S on O's site next to S on O's site in alpha-quartz SiO2 (space group P3221) (charge +1, spin 1/2, about C2 symmetry, nucleus: S with 2 Si at 2.13 to 2.15 Å, part of the defect and with the most spin, mean of 2 alike) was studied in HSE06 (remark: the isotropic part lacks core polarization), where its ³³S hfcc a$_{iso}$ equals 64.8 MHz and its anisotropic ³³S hyperfine parameter b (A∥ = a + 2b) equals 46.7 MHz.

S on O's site next to a vacancy of O in monoclinic HfO2 (space group P21/c) (charge +1, spin 1/2, on the O site with 3 Hf at a mean 2.08 Å and the O site with 3 Hf at a mean 2.08 Å, about C1 symmetry, nucleus: S with 4 Hf at 2.37 to 2.94 Å, part of the defect, 3.82 Å from the atom with the most spin) was studied in r2SCAN on HSE06 geometries (remark: the isotropic part lacks core polarization), where its ³³S hfcc a$_{iso}$ equals 36.8 MHz and its anisotropic ³³S hyperfine parameter b (A∥ = a + 2b) equals 3.13 MHz.

Within r2SCAN on HSE06 geometries, the Be-S pair ($\mathrm{Be_{C}}$–$\mathrm{S_{C}}$) in cubic diamond (carbon) (charge -1, spin 1/2, about Cs symmetry, nucleus: S with 3 C at 1.70 to 1.78 Å and 1 Be at 1.76 Å, part of the defect and with the most spin) (remark: the isotropic part lacks core polarization) is found to have a ³³S hfcc a$_{iso}$ of 23.3 MHz and an anisotropic ³³S hyperfine parameter b (A∥ = a + 2b) of 23.7 MHz.

The Ca-S pair ($\mathrm{Ca_{Al}}$–$\mathrm{S_{N}}$) in wurtzite aluminium nitride (charge +1, spin 1/2, about Cs symmetry, nucleus: S with 3 Al at 2.18 to 2.19 Å and 1 Ca at 2.47 Å, part of the defect, 3.52 Å from the atom with the most spin) was studied in DD-PBE0 on HSE06 geometries (remark: the isotropic part lacks core polarization), where its ³³S hfcc a$_{iso}$ equals -0.47 MHz and its anisotropic ³³S hyperfine parameter b (A∥ = a + 2b) equals 0.41 MHz.